Task: estimate the r2SCAN+rVV10 result for ScPSe3S [P-1].
Answer: mean Bader charge (Sc) 1.81 e, mean Bader charge (P) 0.76 e, mean Bader charge (Se) -0.56 e and mean Bader charge (S) -0.88 e

Q: What does r2SCAN+rVV10 give for RbCuScSe3 [Cmcm]?
A: The mean Bader charge (Rb) is 0.81 e, the mean Bader charge (Cu) is 0.39 e, the mean Bader charge (Sc) is 1.78 e and the mean Bader charge (Se) is -0.99 e.

Task: estimate the r2SCAN+rVV10 result for Y2Br3 [C2/m].
Answer: mean Bader charge (Y) 1.15 e and mean Bader charge (Br) -0.77 e

Q: What does DFT-r2SCAN give for ScZr [C2/m]?
A: The mean Bader charge (Sc) is 1.04 e and the mean Bader charge (Zr) is -1.04 e.

Q: What does r2SCAN+rVV10 give for Rb3AcPu2S6 [C2/m]?
A: The mean Bader charge (Rb) is 0.80 e, the mean Bader charge (Ac) is 2.05 e, the mean Bader charge (Pu) is 1.84 e and the mean Bader charge (S) is -1.35 e.

Task: estimate the DFT-r2SCAN result for La2RhPd3Sb4 [P-4m2].
Answer: mean Bader charge (La) 1.61 e, mean Bader charge (Rh) -0.76 e, mean Bader charge (Pd) -0.74 e and mean Bader charge (Sb) -0.06 e

Task: estimate the DFT-r2SCAN result for Cs2C2O4 [P21/c].
Answer: mean Bader charge (Cs) 0.90 e, mean Bader charge (C) 1.71 e and mean Bader charge (O) -1.31 e

Q: What does DFT-r2SCAN give for CaPd2Pt3 [P6/mmm]?
A: The mean Bader charge (Ca) is 1.50 e, the mean Bader charge (Pd) is -0.16 e and the mean Bader charge (Pt) is -0.39 e.